1. Ga-Zn-O in the amorphous phase (Ga:Zn at. ratio 2:1), Ga atom (bonded to 4 O at 1.82 to 1.93 Å) (the higher in coupling of 2 such), pristine, quenched model 2: HSE06 on r2SCAN geometries (remark: such values missed their lab check; a learned potential made the glass) ⁷¹Ga quadrupole coupling C_Q (eQV_zz/h) 25.9 MHz
2. InGaZnO<sub>4</sub> (amorphous, quench rate = 270 K/ps), Ga atom (bonded to 5 O; 2.98 Å from the defect) at an O vacancy (charge +2; the missing O was bonded to 1 In and 2 Ga; nearest metals Ga at 2.1 Å, In at 2.2 Å, Ga at 2.4 Å, Zn at 3.0 Å and Ga at 3.0 Å): HSE06 on r2SCAN geometries (remark: such values missed their lab check; a learned potential made the glass; includes a lasting rearrangement of the glass) ⁷¹Ga quadrupole coupling C_Q (eQV_zz/h) 6.7 MHz
3. amorphous In-Ga oxide (In:Ga = 1:5), Ga atom (bonded to 4 O; 3.05 Å from the defect) at an O vacancy holding one H (charge -1; as H on metal; the missing O was bonded to 3 Ga; nearest metals Ga at 1.6 Å, In at 1.8 Å, Ga at 2.1 Å, Ga at 3.1 Å and Ga at 3.4 Å): HSE06 on r2SCAN geometries (remark: such values missed their lab check; a learned potential made the glass; metals trap two of the electrons, and in HSE06 such forms are almost never as stable as charge +1) ⁷¹Ga quadrupole coupling C_Q (eQV_zz/h) -24.9 MHz
4. amorphous InGaZnO_x (In/Ga/Zn molar ratio 4/2/3), Ga atom (bonded to 4 O; 3.65 Å from the defect) at an O vacancy (charge 0; the missing O was bonded to 3 In; nearest metals In at 1.5 Å, In at 2.1 Å, In at 2.5 Å, Zn at 2.8 Å and Zn at 3.3 Å): LAK on r2SCAN geometries (remark: such values missed their lab check; a learned potential made the glass) ⁷¹Ga quadrupole coupling C_Q (eQV_zz/h) 16.4 MHz
5. amorphous InGaZnO_x (In/Ga/Zn molar ratio 1/3/2), Ga atom (bonded to 4 O; 2.64 Å from the defect) at an O vacancy (charge +2; the missing O was bonded to 1 In and 3 Ga; nearest metals Ga at 2.2 Å, In at 2.3 Å, Ga at 2.5 Å, Ga at 2.6 Å and Ga at 3.0 Å): HSE06 on r2SCAN geometries (remark: such values missed their lab check; a learned potential made the glass) ⁷¹Ga quadrupole coupling C_Q (eQV_zz/h) 31.1 MHz
6. amorphous InGaZnO_x (In/Ga/Zn molar ratio 1/1/4), Ga atom (bonded to 4 O at 1.83 to 1.91 Å), pristine, quenched model 4: HSE06 on r2SCAN geometries (remark: such values missed their lab check; a learned potential made the glass) ⁷¹Ga quadrupole coupling C_Q (eQV_zz/h) 24.7 MHz
7. amorphous In-Ga-Zn oxide (In:Ga:Zn = 1:1:2), Ga atom (bonded to 4 O; 2.70 Å from the defect) at an O vacancy holding two H (charge 0; as two H on metals; the missing O was bonded to 1 In, 1 Ga and 2 Zn; nearest metals In at 1.9 Å, Zn at 2.4 Å, Zn at 2.4 Å, Ga at 2.7 Å and Zn at 3.4 Å): r²SCAN (remark: such values missed their lab check; a learned potential made the glass; includes a lasting rearrangement of the glass) ⁷¹Ga quadrupole coupling C_Q (eQV_zz/h) 22.1 MHz, asymmetry parameter η of the electric field gradient tensor 0.55
8. amorphous In-Ga-Zn oxide (In:Ga:Zn = 1:4:1), Ga atom (with a share of the trapped electrons; neighbours O at 1.87, 1.91 and 1.92 Å; nearest metal In at 2.67 Å; 1.65 Å from the defect) at an O vacancy (charge 0; the missing O was bonded to 1 In and 1 Ga; nearest metals Ga at 1.6 Å, In at 1.7 Å, Ga at 2.8 Å, Zn at 3.0 Å and Ga at 3.7 Å): HSE06 on r2SCAN geometries (remark: such values missed their lab check; a learned potential made the glass) ⁷¹Ga quadrupole coupling C_Q (eQV_zz/h) -17.3 MHz, asymmetry parameter η of the electric field gradient tensor 0.60
9. amorphous InGaZnO_x (In/Ga/Zn molar ratio 2/2/1), Ga atom (bonded to 4 O at 1.81 to 1.90 Å) (the lower in coupling of 2 such), pristine, quenched model 1: r²SCAN (remark: such values missed their lab check; a learned potential made the glass) ⁷¹Ga quadrupole coupling C_Q (eQV_zz/h) -16.2 MHz, asymmetry parameter η of the electric field gradient tensor 0.08
10. amorphous InGaZnO_x (In/Ga/Zn molar ratio 3/1/1), Ga atom (bonded to 5 O at 1.85 to 1.99 Å), pristine, quenched model 2: r2SCAN with semicore states (remark: such values missed their lab check; a learned potential made the glass; the sign means little, as η is near 1) ⁷¹Ga quadrupole coupling C_Q (eQV_zz/h) 16.3 MHz
11. amorphous Ga2O3, Ga atom (bonded to 5 O; 3.55 Å from the defect) at interstitial H (charge -1; as H on metal; nearest metals Ga at 1.5 Å, Ga at 2.3 Å, Ga at 3.0 Å, Ga at 3.4 Å and Ga at 3.5 Å): HSE06 on r2SCAN geometries (remark: such values missed their lab check; a learned potential made the glass; usually not the lowest form at this charge; includes a lasting rearrangement of the glass) ⁷¹Ga quadrupole coupling C_Q (eQV_zz/h) 20.5 MHz
12. amorphous InGaZnO_x (In/Ga/Zn molar ratio 1/2/1), Ga atom (neighbours O at 1.81, 1.82 and 1.90 Å; H at 1.61 Å; nearest metal Zn at 2.77 Å; 1.61 Å from the defect) at an O vacancy holding one H (charge +1; as H on metal; the missing O was bonded to 1 In, 2 Ga and 1 Zn; nearest metals Ga at 1.8 Å, Ga at 2.1 Å, In at 2.2 Å, Zn at 2.4 Å and Zn at 3.6 Å): HSE06 on r2SCAN geometries (remark: such values missed their lab check; a learned potential made the glass) ⁷¹Ga quadrupole coupling C_Q (eQV_zz/h) -25.9 MHz, asymmetry parameter η of the electric field gradient tensor 0.70
13. amorphous InGaZnO_x (In/Ga/Zn molar ratio 2/1/3), Ga atom (bonded to 5 O at 1.88 to 2.01 Å), pristine, quenched model 1: r2SCAN with semicore states (remark: such values missed their lab check; a learned potential made the glass) ⁷¹Ga quadrupole coupling C_Q (eQV_zz/h) 23.9 MHz
14. amorphous InGaZnO_x (In/Ga/Zn molar ratio 3/1/2), Ga atom (bonded to 4 O at 1.83 to 1.89 Å), pristine, quenched model 1: r²SCAN (remark: such values missed their lab check; a learned potential made the glass) ⁷¹Ga quadrupole coupling C_Q (eQV_zz/h) -15.3 MHz, asymmetry parameter η of the electric field gradient tensor 0.54
15. amorphous InGaZnO_x (In/Ga/Zn molar ratio 2/1/1), Ga atom (bonded to 4 O; 3.15 Å from the defect) at an O vacancy (charge 0; the missing O was bonded to 1 In, 1 Ga and 1 Zn; nearest metals Ga at 1.5 Å, In at 1.7 Å, Zn at 2.0 Å, Ga at 3.1 Å and Zn at 3.5 Å): HSE06 on r2SCAN geometries (remark: such values missed their lab check; a learned potential made the glass) ⁷¹Ga quadrupole coupling C_Q (eQV_zz/h) -16.7 MHz
16. Ga-Zn-O in the amorphous phase (Ga:Zn at. ratio 5:1), Ga atom (bonded to 4 O; 3.49 Å from the defect) at an O vacancy holding one H (charge +1; as H on metal; the missing O was bonded to 3 Ga; nearest metals Ga at 1.7 Å, Ga at 1.8 Å, Ga at 2.2 Å, Ga at 3.5 Å and Ga at 3.5 Å): HSE06 on r2SCAN geometries (remark: such values missed their lab check; a learned potential made the glass) ⁷¹Ga quadrupole coupling C_Q (eQV_zz/h) -15.8 MHz